1. MgMo2Si2 (space group P4/mbm), (100) surface, 6.6 Å film: r2SCAN mean distance to the nearest neighbour 2.495 Å, distance between the film's outermost nuclei 5.149 Å, shortest distance between two atoms 2.452 Å